Calculations on monoclinic C2F3N in P21/c, #14 (at 1.5 GPa) with rVV10 (remark: doubtful: the cell isn't fully relaxed) yield an average volume per atom of 12.7 Å³ per atom.

With r2SCAN meta-GGA, we obtain for monoclinic BaCaO7V2 in C2, #5 an average volume per atom of 16.2 Å³ per atom.

With DFT-LDA, we obtain for cubic ordered ZnS0.25Te0.75 in P-43m, #215 an average volume per atom of 24.5 Å³ per atom.

Calculations on monoclinic C3Cr2Lu2 in C2/m, #12 (-1.6% biaxial strain in the (100) plane) with GGA-PBEsol yield an average volume per atom of 12.2 Å³ per atom.

Calculations on trigonal S3Sn2Te3Zr in P3m1, #156 with r2SCAN+rVV10 yield an average volume per atom of 27.5 Å³ per atom.

Calculations on LaRuZn4 in F-43m with r2SCAN meta-GGA yield an average volume per atom of 16.7 Å³ per atom.

Calculations on monoclinic NiSi3Ta in P2/m, #10 with GGA-PBEsol yield an average volume per atom of 14.0 Å³ per atom.

With SevenNet-l3i5 (machine-learned potential), we obtain for tetragonal Al2Au5Ca2 in P4/mmm, #123 (-1% biaxial strain in the (100) plane) an average volume per atom of 21.1 Å³ per atom.